Calculated properties

copper (Fm3̄m, No. 225), vacancy-mediated Ni diffusion, replacing copper, with a copper-site vacancy as its partner
functional: r²SCAN
remark: this method missed its lab check on differences between solutes
Ea for diffusion, equilibrium cv: 2.31 eV
extrinsic diffusion activation energy (fixed vacancy concentration): 1.15 eV

gas-phase reaction Si(OCH3)3(CH2CH2CH3) + HOSiH2OSiH2OH → Si(OCH3)2(CH2CH2CH3)(OSiH2OSiH2OH) + CH3OH, second reactant: a molecular model of a pair of neighbouring silanols; surface modeled: silica
functional: r²SCAN-D4//ωB97X-D3(BJ)
remark: not checked against measurements; a proton relay through the neighboring OH wasn't searched, and can be far lower
ΔH‡ (298 K, singlet path, vs. separated reactants): 43.3 kJ mol⁻¹